{"compound": "GdNi(SO4)(OH)3", "space_group": "Pnma", "method": "r2SCAN+U", "CB1–CB2 separation within the CBM spin channel [eV]": 0.00, "effective mass (holes) [m_e]": 12, "valence band DOS mass [m_e]": 13, "NV (300 K) [per cm³]": 1.2e+21, "separation of the two highest valence bands in the VBM spin channel [eV]": 0.00}
{"compound": "Ti5Al2C3", "space_group": "R-3m", "method": "r2SCAN", "Ti 3d orbital occupancy per atom": 2.8, "occupied Ti 3d band centre relative to EF [eV]": -2.41, "Al 3p orbital occupancy per atom": 2.4, "occupied Al 3p band centre relative to EF [eV]": -2.48, "C 2p orbital occupancy per atom": 3.3, "occupied C 2p band centre relative to EF [eV]": -3.34}
{"compound": "BaBi2Se4", "space_group": "Cmcm", "method": "r2SCAN+rVV10", "elastic stiffness constant C11 [GPa]": 91.4, "elastic stiffness constant C12 [GPa]": 40.0, "elastic stiffness constant C13 [GPa]": 32.6, "elastic stiffness constant C22 [GPa]": 68.4, "elastic stiffness constant C23 [GPa]": 45.0, "elastic stiffness constant C33 [GPa]": 72.8}
{"compound": "Sr3Se2S", "space_group": "Immm", "method": "r2SCAN+rVV10", "∂Eg/∂p [meV/GPa]": -43.6, "calculated band-gap deformation potential dE_g/d ln V [eV]": 2.13, "calculated derivative of the smallest direct gap with respect to ln V [eV]": 1.80, "bulk modulus B [GPa]": 49.0}
{"compound": "Rh2Ge3", "space_group": "C2/m", "method": "r2SCAN", "unscreened Drude ħω_p [eV]": 3.75, "minimum Drude plasma frequency over polarization directions [eV]": 2.89, "lowest plasmon frequency [eV]": 19.37, "absorptance averaged over the solar spectrum in the opaque limit [%]": 49, "VLT (10 nm film) [%]": 21, "hyperbolic window width [eV]": 0.00}
{"compound": "Ba5Ru2O10", "space_group": "C222_1", "method": "r2SCAN", "average QTAIM charge of Ba [e]": 1.57, "average QTAIM charge of Ru [e]": 2.03, "average QTAIM charge of O [e]": -1.19}
{"compound": "Sc6P2Te3Se", "space_group": "C2/m", "method": "r2SCAN", "density of states at the Fermi level [per eV per atom]": 0.40}
{"compound": "LaPtSn3", "space_group": "Cmmm", "method": "r2SCAN", "nearest-neighbour Pt–Sn distance [Å]": 2.58, "nearest-neighbour La–Sn distance [Å]": 3.48}
{"compound": "Cu3Ni3S8", "space_group": "R-3m", "method": "r2SCAN", "formation energy from the elements [eV per atom]": -0.3}
{"compound": "CsTlCrO4", "space_group": "P21/m", "method": "r2SCAN", "electron DOS mass mde [m_e]": 7.9, "Nc at room temperature [per cm³]": 5.6e+20, "energy separation to the next conduction band [eV]": 0.00, "effective mass (holes) [m_e]": 1.3, "valence band DOS mass [m_e]": 1.9, "NV (300 K) [per cm³]": 6.6e+19}
{"compound": "La2IrPtC", "space_group": "P4/mmm", "method": "r2SCAN", "nearest-neighbour Ir–C distance [Å]": 1.91, "nearest-neighbour La–C distance [Å]": 2.66, "nearest-neighbour La–Pt distance [Å]": 3.28}
{"compound": "CsK2I3", "space_group": "Immm", "method": "r2SCAN+rVV10", "E_above_hull [meV atom⁻¹]": 30, "E_coh per atom [eV per atom]": 2.86, "mass density [g/cc]": 3.44, "energy of formation including the spin-orbit interaction [eV per atom]": -1.686}
{"compound": "Ir2Al3", "space_group": "P-3m1", "method": "r2SCAN", "elastic stiffness constant C11 [GPa]": 286, "elastic stiffness constant C12 [GPa]": 133, "elastic stiffness constant C13 [GPa]": 125, "elastic stiffness constant C33 [GPa]": 341, "elastic stiffness constant C44 [GPa]": 69.3, "elastic stiffness constant C14 [GPa]": -12.7}
{"compound": "Rb3Ce3ZrS8", "space_group": "R-3m", "method": "r2SCAN+rVV10", "nearest-neighbour Zr–S distance [Å]": 2.61, "nearest-neighbour Ce–S distance [Å]": 2.83, "nearest-neighbour Rb–S distance [Å]": 3.32}
{"compound": "CaScIn", "space_group": "P6_3/mmc", "method": "r2SCAN", "remark": "metallic, and in good metals electrons carry most of the heat", "bulk modulus divided by modulus of rigidity": 1.30, "compressional wave velocity [km/s]": 4.82, "speed of sound (transverse waves) [km/s]": 2.97, "average acoustic velocity [km/s]": 3.28, "Debye temperature θD [K]": 327, "minimum lattice contribution to the thermal conductivity [W/m-K]": 0.67}
{"compound": "Ti3NbZn2", "space_group": "P4/mmm", "method": "r2SCAN", "principal EFG component Vzz at the Nb site [×10²¹ V/m²]": 5.27, "quadrupole asymmetry parameter for niobium": 0.00, "magnitude of the Nb quadrupole coupling constant [MHz]": 40.8, "max. NQR freq. (Nb) [MHz]": 6.80, "principal EFG component Vzz at the Zn site [×10²¹ V/m²]": -1.41, "quadrupole asymmetry parameter for zinc": 0.00}